{"compound": "pyrite-type stannic oxide", "system": "tin-site lithium, 1 in 16", "method": "DD-r2SCANH", "calculated largest eigenvalue gap in the neighborhood of the Fermi level [eV]": 1.270, "calculated energy gap between occupied and unoccupied states [eV]": 0.991, "net spin magnetic moment per cell [Bohr magnetons]": 3, "maximum local spin moment [Bohr magnetons]": 0.446, "measured": "undoped SnO2 (rutile, P42/mnm): band gap = 3.6 eV (single crystal)"}
{"compound": "orthorhombic Ca4BiAsO", "space_group": "No. 63", "method": "SCAN", "remark": "doubtful: it includes the strain energy of another functional's geometry", "heat of formation [eV per atom]": -1.78}
{"compound": "tetragonal Eu-Cu-Ga compound EuCuGa3", "space_group": "No. 107", "system": "(100) facet, 8.4 Å film", "method": "r2SCAN meta-GGA", "remark": "not the ground state", "vacuum work function [eV]": 3.88}
{"compound": "monoclinic Rb2In2As2O", "space_group": "No. 12", "system": "(010) facet, 4.3 Å film", "method": "r2SCAN meta-GGA", "conduction band minimum below the vacuum level [eV]": 1.72}
{"compound": "tetragonal In4GaAs5 (indium gallium arsenide)", "space_group": "No. 119", "system": "(100) facet, 8.5 Å film", "method": "HSE06 hybrid DFT", "mean NN distance [Å]": 2.575, "z_max − z_min of the slab's atomic positions [Å]": 7.104, "separation of the closest pair of atoms [Å]": 2.440}
{"compound": "CaCu2GeS4", "space_group": "I-42m", "method": "PET-OMat-S+D3(BJ) (machine-learned potential)", "volume [Å^3/atom]": 19.7}
{"compound": "monoclinic KFeSSe", "space_group": "No. 3", "system": "neutral vacancy on the potassium sublattice (site 1 of 2), 48-atom cell", "method": "r2SCAN+rVV10", "remark": "doubtful", "net spin magnetic moment per cell [Bohr magnetons]": 0.085, "maximum local spin moment [Bohr magnetons]": 3.335}
{"compound": "Ga3As2Sb", "space_group": "P31m", "system": "Te substituting for As (site 2 of 2), 1 in 12", "method": "HSE06 hybrid DFT", "remark": "doubtful", "substitution energy E_sub [eV]": 0.97}
{"compound": "tetragonal Be-Pd compound Be12Pd", "space_group": "No. 139", "system": "neutral hydrogen interstitial, 52-atom cell, Be-rich", "method": "r2SCAN meta-GGA", "formation energy [eV]": 1.23}
{"compound": "tetragonal W-Co-Al compound WCo3Al2", "space_group": "No. 123", "system": "(101) facet, 10.5 Å film", "method": "optB88-vdW", "net spin moment [Bohr magnetons per atom]": 0.08}
{"compound": "tetragonal Ag-Cu-In compound Ag4CuIn", "space_group": "No. 123", "system": "(110) facet, 8.4 Å film", "method": "HISS", "density of states within about 0.2 eV of the Fermi energy [states/eV per atom]": 0.306}
{"compound": "tetragonal Co-Pt compound Co3Pt5", "space_group": "No. 123", "system": "(110) facet, 3.8 Å film", "method": "PBEsol+DMFT", "largest paramagnetic-state d-shell local moment at long times [Bohr magnetons]": 1.799, "largest unscreened (instantaneous) d-shell local moment [Bohr magnetons]": 1.991, "quasiparticle mass renormalisation": 5.594}
{"compound": "MgScGa", "space_group": "P63/mmc", "method": "MACE-MPA-0 (machine-learned potential)", "volume [Å^3/atom]": 19.2}
{"compound": "monoclinic digallium pentatelluride", "space_group": "No. 12", "method": "PBEsol+D3(BJ)", "me* [m_e]": 0.45}
{"compound": "InSbO3", "space_group": "R3m", "system": "(11-20) surface, 11.9 Å film", "method": "GGA-PBEsol", "remark": "doubtful: the cells may differ in a second way, such as a distortion that only some of them made, so their differences needn't come from the stated change", "IP [eV]": 6.72}
{"compound": "GaAl2AsSb2", "space_group": "Cm", "system": "(010) surface, 8.5 Å film", "method": "GGA-PBEsol", "IP [eV]": 4.91}
{"compound": "orthorhombic TaNb2WS8 (tantalum niobium tungsten sulfide)", "space_group": "No. 44", "method": "optPBE-vdW", "density of states within about 0.4 eV of the Fermi energy [states/eV per atom]": 0.565}
{"compound": "monoclinic Ba-Sr-Ca compound Ba4Sr3Ca2", "space_group": "No. 12", "method": "PET-MAD-S 1.6 (machine-learned potential)", "remark": "without LO-TO splitting", "top zone-centre optical mode [cm-1]": 116}
{"compound": "tetragonal Mn-Au-Al compound MnAu5Al", "space_group": "No. 123", "system": "neutral vacancy on the manganese sublattice, 28-atom cell", "method": "PBEsol+DMFT", "largest paramagnetic-state d-shell local moment at long times [Bohr magnetons]": 3.985, "largest unscreened (instantaneous) d-shell local moment [Bohr magnetons]": 4.052}
{"compound": "orthorhombic Ni-In-Sn compound Ni8InSn2", "space_group": "No. 71", "system": "(001) facet, 10.9 Å film", "method": "HSE06 hybrid DFT", "vacuum work function [eV]": 4.58}
{"compound": "alpha-tellurium(IV) oxide", "system": "tellurium-site iridium, 1 in 8", "method": "DFT-LDA", "net spin magnetic moment per cell [Bohr magnetons]": 1, "maximum local spin moment [Bohr magnetons]": 0.551}
{"compound": "Ca2MnI6 (calcium manganese iodide)", "system": "manganese-site silver in a sheet, 1 in 4", "method": "DFT-LDA", "remark": "doubtful: the moment doesn't fit the electron count, so bands are partly filled on this k-mesh", "net spin magnetic moment per cell [Bohr magnetons]": 15.83, "maximum local spin moment [Bohr magnetons]": 4.745}
{"compound": "tetragonal Sc-V-Ni compound Sc2VNi9", "space_group": "No. 123", "system": "vanadium-site chromium, 1 in 4", "method": "GAM", "density of states within about 0.4 eV of the Fermi energy [states/eV per atom]": 0.736}
{"compound": "MgTi2C", "space_group": "P63/mmc", "system": "(10-10) surface, 13.3 Å film", "method": "r2SCAN meta-GGA", "vacuum work function [eV]": 3.18}
{"compound": "cubic Ti-Fe-Au compound TiFe4Au", "space_group": "No. 216", "method": "r2SCAN meta-GGA", "remark": "doubtful", "density of states within about 0.4 eV of the Fermi energy [states/eV per atom]": 0.690, "spin polarization near EF [%]": -51.19, "maximum local spin moment [Bohr magnetons]": 2.628}
{"compound": "tetragonal Nb-Mo-Zn compound Nb2MoZn", "space_group": "No. 123", "system": "(110) facet, 11.5 Å film", "method": "PET-OMat-S (machine-learned potential)", "surface energy γ [J/m^2]": 2.04}
{"compound": "Rh2Ni5Al7", "space_group": "P2/m", "system": "neutral Al-on-Ni antisite (site 2 of 3), 28-atom cell, from the pure elements", "method": "MACE-MPA-0 (machine-learned potential)", "formation energy [eV]": 1.64}
{"compound": "orthorhombic MgRhSi2 (magnesium rhodium silicide)", "space_group": "No. 63", "system": "(010) facet, 17.9 Å film", "method": "DFT-LDA", "remark": "doubtful: it includes the strain energy of another functional's geometry", "surface energy γ [J/m^2]": 1.32}
{"compound": "SrIrNiSb2", "space_group": "P4/nmm", "system": "(100) surface, 9.1 Å film", "method": "HISS", "vacuum work function [eV]": 4.19}
{"compound": "monoclinic In2PSb", "space_group": "No. 8", "method": "GGA-PBEsol", "heat of formation [eV per atom]": -0.11}
{"compound": "trigonal Pd-Ag compound Pd2Ag7", "space_group": "No. 162", "system": "(10-10) facet, 12.8 Å film", "method": "DFT-LDA", "remark": "doubtful: it includes the strain energy of another functional's geometry", "surface energy γ [J/m^2]": 1.74}
{"compound": "triclinic Pb6SSeTe4", "space_group": "No. 1", "method": "sX-LDA", "calculated largest eigenvalue gap in the neighborhood of the Fermi level [eV]": 0.884, "calculated energy gap between occupied and unoccupied states [eV]": 0.884}